First-principles data

La3SbBiAs (C2/c) by HISS+SOC → volume 33.6 Å^3/atom
LaAgSi2 (Cmcm) by HSE06 → volume 20.4 Å^3/atom
Ca2LaBiO6 (R-3) by r2SCAN → volume 15.4 Å^3/atom
KAuC₂ (P4/mmm, tetragonal) by r2SCAN → volume 23.5 Å^3/atom
NbVWSi₆ (Fmm2, orthorhombic) by LDA → volume 13.4 Å^3/atom
Mo₃Ir (Pm-3n, cubic) by HSEsol → volume 14.8 Å^3/atom
InCu3S2 (C2/m) by PET-OMat-S (machine-learned potential) → volume 18.1 Å^3/atom
RuGa₂ (Fddd, orthorhombic), P = 3 GPa by r2SCAN → volume 13.8 Å^3/atom
CrGe₂ (I4/mmm, tetragonal) by HSE06 → volume 13.4 Å^3/atom
InAu2Sb (Pm) by PBEsol → volume 21.4 Å^3/atom
CsKPbF₆ (P3m1, trigonal) by vdW-DF3-opt2 → volume 17.9 Å^3/atom
CaLaNi (Cmcm) by PBEsol → volume 28.0 Å^3/atom
Lu₄Se₅S (Pm, monoclinic) by PBEsol → volume 26.0 Å^3/atom
Ba₂NCl (R-3m, rhombohedral) by PBEsol → volume 26.7 Å^3/atom
GdYMn2Fe2Si4 (C222) by HSE06 (remark: doubtful) → volume 17.0 Å^3/atom
Ta₂TiCo₉ (P-3m1, trigonal), (0001) biaxial strain, ε = +3% by r2SCAN+SOC → volume 12.0 Å^3/atom